| Compound | Symmetry | System | Method | Remark | Result |
|---|---|---|---|---|---|
| Si4O5N2 in non-crystalline form | - | one H2O molecule | transition-state theory on r²SCAN on r²SCAN+rVV10 geometries | not checked against measurements; a learned potential made the glass; may hold only below about 10^2 Pa; for the intact gas, which may also react with the glass; uncertain by an order of magnitude or more; a real film may be far more permeable; in some cells a lower path may be missing, or the top is approximate, as no saddle converged | log10 of the permeability in mol/(m s Pa) (dilute gas, 25 °C, median over 5 cells) -32.1 |
| diamond cubic Si | Fd-3m | interstitial As, charge 0, spin 1/2, about Cs symmetry, nucleus: Si with 4 Si at 2.31 to 2.36 Å, 3.77 Å from the atom with the most spin, mean of 2 alike | r²SCAN on HSE06 geometries | the isotropic part lacks core polarization | isotropic ²⁹Si hyperfine coupling a -38.8 MHz; axial ²⁹Si hyperfine coupling b (A∥ = a + 2b) -2.01 MHz |